Simulation summary

compound, space group, functional, net magnetic moment μ [Bohr magnetons per atom]
barium titanium oxide Ba3Ti3O8, "C2/m, No. 12", HSE06, 0.00
IOF3, P212121, HSE06+D3, 0.00
Sc-Ni-Ga compound ScNiGa2, "Cmcm, No. 63", r2SCAN, 0.00
Ba4Ta2O9, P63/m, HSE06, 0.00
titanium niobium oxide TiNb3O6, "R-3, No. 148", r2SCAN, 0.00
Zr3O3N2, "Cmcm, No. 63", HSE06, 0.00
silver indium gallium oxide Ag2InGaO4, "P-3m1, No. 164", r2SCAN, 0.00
europium rhodium hydride Eu2RhH6, "Fm-3m, No. 225", r2SCAN, 1.58
calcium iron oxide CaFeO4, "P2/c, No. 13", r2SCAN, 0.00
Cu2In2Se3S, "C2, No. 5", HSE06, 0.00
MgFe2Mo2O8Cl2, "C2/m, No. 12", r2SCAN+U, 0.00
La3As2Se, Immm, r2SCAN+rVV10, 0.00